Crystal & Symmetry & Theory & Result \\
\hline
Ba2HfZrN4 & P4mm & DFT (r2SCAN) & √⟨u_c²⟩ of Ba at 298 K 0.092 Å; rms displacement of Ba perpendicular to c at 298 K 0.095 Å; √⟨u_c²⟩ of Hf at 298 K 0.064 Å; rms displacement of Hf perpendicular to c at 298 K 0.060 Å; √⟨u_c²⟩ of Zr at 298 K 0.065 Å; rms displacement of Zr perpendicular to c at 298 K 0.061 Å \\
monoclinic BaSn(PO$_4$)$_2$ & C2/m, No. 12 & DFT (r2SCAN) & Δa/a$_0$ in percent at a ΔV/V$_0$ of 1% 0.57; percent change in lattice parameter b per 1% change in volume 0.06; Δc/c$_0$ in percent at a ΔV/V$_0$ of 1% 0.33 \\